crystal; symmetry; method; formation energy [eV/atom]
tetragonal ThAl12; #139; r2SCAN meta-GGA; -0.11